| Crystal | Symmetry | Case | Functional | Remark | Result |
|---|---|---|---|---|---|
| wurtzite GaN | P63mc | Co interstitial defect (Co_i), charge +2, spin 3/2, about C3v symmetry, nucleus: Ga with 4 N at 1.90 to 2.02 Å and 1 Co at 2.58 Å, 2.58 Å from the atom with the most spin, mean of 3 alike | PBEsol on HSE06 geometries | the sign means little, as η is near 1 | quadrupole coupling eQVzz/h of ⁶⁹Ga -26.1 MHz |
| beta-Ga2O3 | C2/m | Ge–vacancy defect pair (Ge_Ga–V_Ga), charge -1, spin 1/2, on the Ga site with 4 O at a mean 1.84 Å and the Ga site with 4 O at a mean 1.84 Å, about Cs symmetry, nucleus: Ga with 4 O at 1.83 to 1.87 Å, 4.14 Å from the atom with the most spin, mean of 2 alike | DD-PBE0 on HSE06 geometries | this charge is never the stable one; the sign means little, as η is near 1 | quadrupole coupling eQVzz/h of ⁶⁹Ga 16.2 MHz |
| InGaZnO4 | P2/m | Li on Zn's site next to a vacancy of O, Ga and Zn ordered in rows, charge 0, spin 1/2, on the O site with 3 In and 1 Zn at a mean 2.12 Å, about Cs symmetry, nucleus: Ga with 5 O at 1.86 to 2.14 Å, 3.61 Å from the atom with the most spin, mean of 2 alike | DD-PBE0 on HSE06 geometries | this charge is never the stable one | quadrupole coupling eQVzz/h of ⁶⁹Ga 14.6 MHz; net spin on the atom (in its Voronoi cell) 0.005 electrons |
| alpha-quartz SiO2 | - | Ga–P defect pair (Ga_Si–P_Si), charge -1, spin 1/2, about C1 symmetry, nucleus: Ga with 4 O at 1.79 to 1.83 Å, part of the defect, 3.14 Å from the atom with the most spin | r²SCAN on HSE06 geometries | this charge is never the stable one | quadrupole coupling eQVzz/h of ⁶⁹Ga 11.9 MHz; net spin on the atom (in its Voronoi cell) 0.000 electrons |